* YLaC4 (space group C2/m): r2SCAN C44 57.4 GPa, C55 104 GPa, C66 26.9 GPa, C15 -101 GPa, C25 27.2 GPa, C35 -6.1 GPa
* PaRuGa2 (space group P21/m): r2SCAN interband ε2 at 0.5 eV 46, interband ε2 at 0.75 eV 33, interband ε2 at 1 eV 27, interband ε2 at 1.25 eV 24, interband ε2 at 1.5 eV 24, interband ε2 at 2 eV 28
* Na2HfTeO6 (space group R-3): r2SCAN Bader volume averaged over Na sites 8.1 Å3, Bader volume averaged over Hf sites 9.8 Å3, Bader volume averaged over Te sites 8.1 Å3, Bader volume averaged over O sites 14.1 Å3
* C17H11ClO2 (space group P21): r²SCAN+SOC r2SCAN-calculated gap including spin-orbit effects 2.33 eV
* CoTiB (space group Pnma): r2SCAN R at λ = 450 nm 55 %, R at λ = 550 nm 57 %, R at λ = 633 nm 57 %, R at λ = 650 nm 56 %
* Ti4TaCo (space group Cmmm): r2SCAN ωp 3.34 eV, RMS Fermi velocity 2.66 ×10⁵ m/s, ρλ 12.8 ×10⁻¹⁶ Ω m², ωp,min 2.86 eV, largest principal plasma frequency 3.94 eV, product of bulk resistivity and mean free path (ρ0λ) along the optimal axis 9.41 ×10⁻¹⁶ Ω m²
* AgNiCl4 (space group P2/m): r²SCAN+U+rVV10 dNN(Ni–Cl) 2.39 Å, dNN(Ag–Cl) 2.49 Å
* C20H8O6 (space group I41md): r²SCAN+rVV10 electron eff. mass (ab plane) 11 m_e, effective electron mass in the c direction 29 m_e
* NiNbBiSe3 (space group P21/m): r2SCAN formation energy per atom -0.56 eV atom⁻¹
* SnLa2Br8 (space group C2/m): r²SCAN+rVV10 effective mass of electrons 2.70 m_e
* W5Nb5Ta2 (space group C2/m): r2SCAN tantalum 5d occupation number per atom 4.0, mean energy of the filled tantalum 5d states measured from the Fermi level -1.84 eV, niobium 4d occupation number per atom 4.3, mean energy of the filled niobium 4d states measured from the Fermi level -1.97 eV, tungsten 5d occupation number per atom 4.9, mean energy of the filled tungsten 5d states measured from the Fermi level -2.16 eV
* Pt2Mo-type MoNi2 (space group Immm): r2SCAN ωp 5.42 eV, RMS Fermi velocity 4.43 ×10⁵ m/s, ρλ 8.28 ×10⁻¹⁶ Ω m², ωp,min 4.08 eV, largest principal plasma frequency 6.95 eV, product of bulk resistivity and mean free path (ρ0λ) along the optimal axis 5.61 ×10⁻¹⁶ Ω m²
* Al3Pd4Ba2 (space group Cmce): r2SCAN interband ε2 at 3 eV 10, interband ε2 at 5 eV 6.0
* Zn3Ag (space group P63/mmc): r2SCAN Vzz at the Ag nucleus -0.50 ×10²¹ V/m², quadrupole asymmetry parameter for silver 0.00, Vzz at the Zn nucleus -0.56 ×10²¹ V/m², quadrupole asymmetry parameter for zinc 0.89, Zn NQCC (absolute value) 1.64 MHz, Zn NQR frequency ν_NQR (highest line) 0.442 MHz
* BeLiRbCl4 (space group P21/m): r2SCAN formation energy per atom -1.97 eV atom⁻¹
* NbRhSr2O6 (space group R-3): r2SCAN B/G ratio 3.46, longitudinal wave speed cL 6.42 km s⁻¹, transverse speed of sound 2.93 km s⁻¹, vm 3.30 km s⁻¹, Debye temperature (ΘD) 424 K, glass limit of κ_lat 1.3 W m⁻¹ K⁻¹
* Mg5ScS6 (space group C2/m): r2SCAN scandium 3d occupation number per atom 1.9, sulfur 3p occupation number per atom 5.4, mean energy of the filled sulfur 3p states measured from the Fermi level -5.59 eV
* Ga12Pd6Sr (space group R-3m): r2SCAN nearest-neighbour spacing d(Ga–Ga) 2.49 Å, dNN(Pd–Ga) 2.50 Å, dNN(Sr–Ga) 3.28 Å
* Al10Mg7 (space group R-3m): r2SCAN ωp 5.18 eV, RMS Fermi velocity 7.49 ×10⁵ m/s, ρλ 14.7 ×10⁻¹⁶ Ω m², ωp,min 4.50 eV, largest principal plasma frequency 5.48 eV, product of bulk resistivity and mean free path (ρ0λ) along the optimal axis 13.5 ×10⁻¹⁶ Ω m²
* ZrIr2Si2 (space group P4/nmm), 193Ir Mössbauer spectrum: r2SCAN average isomer shift relative to Ir metal 0.68 mm/s
* Ta2AmO7 (space group C2/m): r2SCAN Bader volume averaged over Am sites 15.4 Å3, Bader volume averaged over Ta sites 8.9 Å3, Bader volume averaged over O sites 12.6 Å3
* ZrMgSr2S5 (space group Cmc21): r2SCAN effective mass of electrons 0.69 m_e
* SnAg2Ba2 (space group C2/c): r2SCAN plasmonic quality factor −ε1/ε2 at 633 nm 0.12, absorptance averaged over the solar spectrum in the opaque limit 47 %, luminous transmittance of a 10 nm thick film 32 %, energy width ΔE of the hyperbolic window 0.00 eV, average interband ε₂ between 800 and 2500 nm 32
* AlBiO3 (space group Pmc21): HSE06 calculated min. direct gap 4.02 eV, calculated energy gap including spin-orbit interaction 3.27 eV, calculated minimum vertical band gap in the presence of SOC 3.68 eV